{"compound": "Ru(0001) with one hcp-bound O atom per four top-layer Ru atoms (2×2 periodicity)", "system": "O atom (in OH; bonded to H, and to 2 Ru of the surface) of the adsorbed product of the step H2O → OH* + H* (H2O dissociates at a bond to H), coverage 0.99 × 10¹⁴ cm⁻²", "method": "r2SCAN ΔSCF on r2SCAN+rVV10 geometries", "remark": "the product may have lower forms", "oxygen 1s electron binding energy below the Fermi level after calibration against a single experimental peak [eV]": 530.77}
{"compound": "monoclinic HfO2", "space_group": "P21/c", "system": "interstitial Hf, net spin 1 μB at charge +1 and 0 μB at charge 0, in a metastable form at charge 0", "method": "DD-r2SCAN", "remark": "such barriers missed their lab check, and real ones can be far lower", "classical barrier to electron trapping by the defect in charge state +1, from configuration-coordinate curves [eV]": 0.09, "Marcus barrier height for electron trapping at the defect with charge +1 [eV]": 0.05}
{"compound": "reaction AlH3(N(CH3)3)* → AlH3* + N(CH3)3* on Al-terminated θ-CuAl2(001) precovered with 2.2 dmap per nm²", "system": "1.83 nm² cell, dmap: 1-dimethylamino-2-propoxide", "method": "harmonic transition-state theory on RPBE//rev-vdW-DF2", "remark": "the surface itself rearranges; no saddle, and the path may rise further; may be too fast, as any rise to the separated fragments isn't counted; the reactant is unbound in this method, so this means little", "log10(k_1/s⁻¹), forward step, T = 200 °C": 13.0, "log10(k_1/s⁻¹), forward step, T = 300 °C": 13.1, "log10(k_1/s⁻¹), forward step, T = 400 °C": 13.1}
{"compound": "single Ni_Al defect 5.4 Å beneath the Al-terminated Al3Ti(110) surface", "method": "r2SCAN+rVV10 on rescaled rev-vdW-DF2 geometries", "remark": "the same calculation in rev-vdW-DF2 missed its lab check on pure metals", "substitution energy E_sub (Ni from FM bulk Ni, Al to bulk Al) [eV]": 0.62}
{"compound": "H interstitial in an amorphous In-Ga mixed oxide (In:Ga = 1:5 by moles of metal)", "system": "Fermi level at the conduction band edge, relative to ½H2", "method": "DFT (r2SCAN)", "remark": "a learned potential made the glass; not checked against measurements", "standard deviation of the defect formation energy across sites (q = +1) [eV]": 0.28, "standard deviation of E_form across sites for q = -1 (only the hydride included at q = -1) [eV]": 0.26}
{"compound": "non-crystalline InGaZnO4", "system": "In atom (neighbours O at 2.06, 2.10, 2.10, 2.28 and 2.36 Å; nearest metal Ga at 2.96 Å; 2.15 Å from the defect) at an O vacancy (charge +1; the missing O was bonded to 2 In and 1 Ga; nearest metals Ga at 1.9 Å, In at 2.1 Å, In at 3.0 Å, Ga at 3.7 Å and Ga at 3.7 Å)", "method": "DFT (r2SCAN)", "remark": "not checked against measurements; a learned potential made the glass; it may ionize in a larger cell; this method's Ga and In couplings were 30 to 70% too small in two measured radicals; the isotropic part lacks core polarization; this form is never the stable one in HSE06", "isotropic hyperfine constant A_iso of ¹¹⁵In [MHz]": 625, "¹¹⁵In hyperfine coupling tensor principal component (smallest in magnitude) [MHz]": 592, "intermediate-magnitude principal value of the ¹¹⁵In hyperfine tensor [MHz]": 598, "¹¹⁵In A-tensor principal value (largest by absolute value) [MHz]": 685}
{"compound": "clean W(110)", "system": "reaction Hf(OtBu)4 → C16H35HfO4* + H* (by C-H scission; Hf(OtBu)4 = tetrakis(tert-butoxo)hafnium), supercell area 1.48 nm², p_gas = 10 Pa", "method": "transition-state theory on r2SCAN+rVV10", "remark": "this method missed its lab check on sticking probabilities", "lg(r_net / s⁻¹) per site, competing pathways excluded, T = 150 °C": 4.1, "lg(r_net / s⁻¹) per site, competing pathways excluded, T = 250 °C": 4.0, "lg(r_net / s⁻¹) per site, competing pathways excluded, T = 350 °C": 4.0, "lg(r_net / s⁻¹) per site, competing pathways excluded, T = 450 °C": 4.0}
{"compound": "Si", "system": "F_{i}–Bi_{Si} pair, charge 0, atom: F with 1 Si at 1.73 Å, part of the defect", "method": "HSE06 ΔSCF on r2SCAN geometries", "remark": "such values missed their lab check, which had only other elements; one k-point can split like atoms by about 0.3 eV", "F 1s binding energy minus that of interstitial fluorine in charge state +1 [eV]": -3.34}
{"compound": "Si-O bond breaking by HF(aq) plus H3O⁺(aq) in SiO2 modeled as a Si(OH)3-OSiH3 cluster", "system": "explicit solvation by 3 extra waters, 1 molar etchant in preassociated form, associative channel", "method": "DLPNO-CCSD(T)/CBS//B3LYP-D4 plus ωB97M-V/SMD solvation", "remark": "this method missed its lab check", "free energy of the product complex with respect to the isolated reactants at 25 °C [kJ mol⁻¹]": 9.5}
{"compound": "ZnO", "space_group": "#186", "system": "In on Zn's site at the prismatic stacking fault on (11-20), 1/2[1-101] translation, in the +1 charge state", "method": "DFT (r2SCAN)", "net atomic charge of In from Bader analysis, site nearest the fault plane [e]": 1.83, "nearest-neighbour distance of In at the site closest to the fault plane [angstrom]": 2.029, "indium Bader net charge away from the fault (bulk-like site) [e]": 1.84, "In nearest-neighbour distance far from the fault plane [angstrom]": 2.056}
{"compound": "4H-SiC", "space_group": "#186", "system": "Ag_{i}, spin-polarized, total moment 1 μB at charge state +2 and 0 μB at charge state +1, not the lowest-energy structure but a metastable one at charge state +1", "method": "hybrid DFT (HSE06)", "remark": "such values missed their lab check", "photoluminescence linewidth at 0 K for recombination of a conduction-band electron with the defect in charge state +2 [eV]": 0.36}
{"compound": "uncovered (111) face of CoSi2 with a terminal silicon–cobalt–silicon trilayer", "system": "O atom (bonded to H and C, and to Si of the surface) of intact adsorbed iPrOH, coverage 0.91 × 10¹⁴ cm⁻²", "method": "PBEsol ΔSCF on r2SCAN+rVV10 geometries", "remark": "not checked against measurements", "core-level O 1s binding-energy shift (relative to O bonded to H and C in gaseous iPrOH, after adding the adsorbate-free surface's work function) [eV]": 0.66}
{"compound": "elementary step CCHCH(C)O* + * → CCHCHC* + O* on Ir(211)", "method": "harmonic transition-state theory on r2SCAN+rVV10//rev-vdW-DF2", "remark": "the same calculation in rev-vdW-DF2 missed its lab check on barriers", "log10(k_1/s⁻¹), forward step, T = 200 °C": 8.0, "log10(k_1/s⁻¹), forward step, T = 300 °C": 9.0, "log10(k_1/s⁻¹), forward step, T = 400 °C": 9.7, "log10 of the reverse reaction rate per site in s⁻¹ at unit coverages and 300 °C": -0.8}
{"compound": "reaction Rh(CO)* → Rh* + CO* on Rh(111) precovered with 9.9 AlCl per nm²", "system": "simulation cell of 1.01 nm² in the surface plane", "method": "optB88-vdW//rev-vdW-DF2", "remark": "the same calculation in rev-vdW-DF2 missed its lab check on clean surfaces' barriers", "ΔE_a,app (covered − clean), with gas-phase reference states [eV]": 1.06}
{"compound": "Al2Pt", "space_group": "#225", "system": "Pt_{i}", "method": "DFT (r2SCAN)", "Ω_rel (supercell size: 192 sites) [Å³]": 5.6, "separation between the defect atom and its nearest Al neighbour [angstrom]": 2.66, "QTAIM charge of the Pt defect atom [e]": -1.75}
{"compound": "two-atom system of uncharged H and Cr in free space", "system": "spin-polarized (unrestricted), lowest state found", "method": "scalar-relativistic r2SCAN", "⟨S²⟩ at 0.6 Å": 8.75, "⟨S²⟩ at 0.7 Å": 8.75, "⟨S²⟩ at 0.8 Å": 8.75, "⟨S²⟩ at 0.9 Å": 8.76, "⟨S²⟩ at 1 Å": 8.76, "⟨S²⟩ at 1.1 Å": 8.77}
{"compound": "InP (F-43m) with Cd on 6.25% of the In sites (1.2×10²¹ cm⁻³)", "system": "periodic array of neutral dopants, at the undoped r2SCAN+rVV10 lattice, no spin-orbit coupling", "method": "DFT (r2SCAN)", "remark": "the same calculation in HSE06 missed its lab check", "Burstein–Moss shift of the undoped host at the same hole concentration in the rigid-band approximation [eV]": 0.519, "plasma effective mass of holes (undoped host, rigid bands, same carrier density) [m_e]": 0.540, "unscreened plasma frequency ħω_p (rigid-band model of the undoped host, same hole density) [eV]": 1.77}
{"compound": "PtAl", "space_group": "P2₁3", "system": "substitutional Cl on the Al site", "method": "PBEsol + defect scattering theory", "remark": "not checked against measurements; only the initial slope, as a whole at.% may add far less", "residual resistivity increase per at.% of defects, dilute limit [μΩ cm per at.%]": 168}
{"compound": "CNH2–NiSi(010) adsorption system (nickel/silicon surface termination, Miller indices in the b < a < c setting)", "method": "rev-vdW-DF2", "closest C(ads)–Si(surf) contact [angstrom]": 1.89, "closest C(ads)–Ni(surf) contact [angstrom]": 2.20, "closest N(ads)–Ni(surf) contact [angstrom]": 2.07, "length of the C–N bond in the adsorbed state [angstrom]": 1.41, "length of the N–H bond in the adsorbed state [angstrom]": 1.02}
{"compound": "α-cristobalite SiO2(101) with 4.9 single silanols per nm²", "system": "C atom (in C9H23HfN2O; bonded to 3 H and N; 3.9 Å above the adsorbate-free surface's top heavy atom) of the adsorbed product of the step O-Hf(NEtMe)3* + iPrOH → O-Hf(NEtMe)2(OiPr)* + HNEtMe (earlier: Hf(NEtMe)4 binds at O-H and loses NEtMe as HNEtMe), coverage 0.61 per nm²", "method": "PBEsol ΔSCF on r2SCAN+rVV10 geometries", "remark": "its lab check passed, but had no case like this; the product may have lower forms", "C 1s core-level binding energy (CLBE, from the surface's pre-adsorption vacuum level, aligned to one measured peak) [eV]": 290.58}
{"compound": "gas-phase dissociation In(NMe2) → In + NMe2", "method": "B2GP-PLYP-D3(BJ)//ωB97X-D3(BJ)", "remark": "not checked against measurements", "BDE(0 K) [eV]": 2.56}
{"compound": "wurtzite GaN with 16.7% B on the cation sublattice", "system": "(0001) film, -3% epitaxial strain, one Ga40B8N48 SQS supercell", "method": "r2SCAN+rVV10", "ECN of Ga": 4.0, "mean Ga bond length [angstrom]": 1.906, "ECN of B": 3.8, "mean B bond length [angstrom]": 1.594, "ECN of N": 3.3, "mean N bond length [angstrom]": 1.798}
{"compound": "wurtzite Ga0.75Sc0.25N with 16.7% B on the cation sublattice", "system": "zero external stress, random alloy modelled by one Ga28Sc12B8N48 SQS", "method": "r2SCAN+rVV10", "density (ρ) [g/cm3]": 5.111, "effective frequency of polar phonons polarised perpendicular to c [cm⁻¹]": 549, "effective polar phonon frequency parallel to c [cm⁻¹]": 460}
{"compound": "a Si dangling bond (backed by one Ge, one O and one Si) near the interface of HfO2/SiO2 on Si0.5Ge0.5(001) strained to Si", "system": "0.4 Å into the Si0.5Ge0.5 from interface 4, the lower (001) face of Si0.5Ge0.5 against SiO2", "method": "DFT (r2SCAN)", "remark": "one site in one model; one charge is only metastable; the same calculation in HSE06 failed its lab check on Si and SiC", "energy of the +1/0 transition level relative to the valence-band edge of Si0.5Ge0.5 [eV]": -0.39}